Computed values

magnesium boron nitride [P6_3/m] by WC => calculated band gap E_g 2.1 eV
copper gallium telluride, (110)-oriented film, roughly 8 angstroms thick by hybrid DFT (HSE06) => calculated smallest valence-to-conduction band gap at the same k-point 1.911 eV
Rh3Ni [I4/mmm], (100)-oriented surface, slab thickness = 5.6 Å by optPBE-vdW (remark: doubtful) => total magnetic moment per atom 0.1 μ_B/atom
NiYb [Pnma], (010)-oriented surface, slab thickness = 5.8 Å by HISS+SOC => ionization potential (IP) 3.2 eV
CsNiC3N3S3 [P21/c] by r²SCAN+SOC => calculated largest energy gap near the Fermi level 1.746 eV, calculated ε(lowest unoccupied) − ε(highest occupied) 1.746 eV
Cs3RbRhO4 [Cm] by DFT-PBEsol (remark: doubtful) => hole conductivity effective mass (directional harmonic mean) 2.626 m_0
Ru3PtGa4 [R-3m], neutral Ga vacancy (V(Ga)) (8-fold site), periodic cell with 32 atoms by r²SCAN+SOC (remark: doubtful: the average over energy may be far from the value at the Fermi level itself, and can even change the other way) => DOS within ~0.4 eV of E_F 0.582 states/eV per atom
CoNiW2P4 [P-3m1], neutral Ni vacancy, 32-atom cell, from the pure elements by DFT (r2SCAN) => ΔE_f 1.2 eV
TiCoGe2 [P4/nmm], (100)-oriented surface, slab thickness = 9.2 Å by optPBE-vdW (remark: doubtful: it includes the strain energy of another functional's geometry) => E_surf 1.7 J m⁻²
InGaAlN3 [Cc], Hg substituting for In, 1 in 6 by DFT-PBEsol (remark: doubtful) => calculated ε(lowest unoccupied) − ε(highest occupied) 0.000 eV
ordered Zn0.75Cd0.25S [Pm] by DFT-PBEsol => E_f -0.7 eV/atom
Al2B3As3Sb2 [Imm2], (010)-oriented surface, slab thickness = 5.6 Å by hybrid DFT (HSE06) (remark: doubtful: it includes the strain energy of another functional's geometry) => E_surf 0.9 J m⁻²
TaFe4Zn [F-43m], neutral Ta vacancy (V(Ta)), 24-atom host supercell, chemical potentials taken from the elemental phases by SevenNet-0 (machine-learned potential) => ΔE_f 2.5 eV
CaRhSb2 [P4/nmm] by DFT-PBEsol => bulk modulus B_0 58 GPa
NbNi3 [P6_3/mmc], (10-10)-oriented surface, slab thickness = 8.8 Å by DFT-PBEsol => DOS within ~0.2 eV of E_F 0.519 states/eV per atom
potassium manganese chloride [P4/mbm], (101)-oriented surface, slab thickness = 8.1 Å by hybrid DFT (HSE06) (remark: not the ground state) => maximum atom-resolved spin moment 4.539 μ_B
IrBiS [Pca21] by r²SCAN+rVV10+SOC => hole conductivity effective mass (directional harmonic mean) 0.564 m_0
In3S4 [I4_1/amd], substitutional Ga impurity at the In site (Ga(In)) (6-fold site), substituted fraction x = 1/12 by PET-MAD-S 1.6 (machine-learned potential) (remark: doubtful) => substitution energy E_sub -0.5 eV
Zr3SSe3Te2 [P3m1], substitutional Sc impurity at the Zr site (Sc(Zr)) (site 3 of 3), substituted fraction x = 1/12 by rMS-RPBEl => DOS within ~0.4 eV of E_F 0.193 states/eV per atom
Y3Mn2Ge7 [P2/m], neutral Ge vacancy (V(Ge)) (site 2 of 4), periodic cell with 24 atoms by DFT-PBEsol (remark: doubtful) => maximum host-atom displacement 0.207 Å
MgZn5Se2Te4 [P3m1], neutral Mg-on-Se antisite (site 2 of 2), 36-atom cell by WC => net spin magnetic moment per cell 0.000 μ_B, maximum atom-resolved spin moment 0.000 μ_B
Mg3HgO2S2 [C2] by DFT (r2SCAN) => bulk modulus B_0 81 GPa
Mg3TiRh4 [P4/mmm], Pd substituting for Rh, 1 in 16 by r²SCAN+D3(BJ) => substitution energy E_sub -0.3 eV
LiBa2AgP2 [P-6m2], (11-20)-oriented surface, slab thickness = 4.4 Å by WC => ionization potential (IP) 2.6 eV